Q: What does G0W0@HSE06 give for CuMnAsO4 (Cmcm) (start: HSE06)?
A: The G₀W₀(HSE06) fundamental gap is 2.39 eV, the spin-conserving E$_{g}$^dir (G0W0/HSE06) is 2.98 eV, the spin splitting of the conduction band edge (HSE06+G0W0) is 0.00 eV and the VBM spin splitting (G0W0, HSE06 starting point) is 0.00 eV.

Task: estimate the G0W0@HSE06 result for LiFeCr4S8 (F-43m) (start: HSE06).
Answer: G₀W₀(HSE06) fundamental gap 1.77 eV, spin-conserving E$_{g}$^dir (G0W0/HSE06) 2.04 eV, spin splitting of the conduction band edge (HSE06+G0W0) 1.22 eV and VBM spin splitting (G0W0, HSE06 starting point) 0.09 eV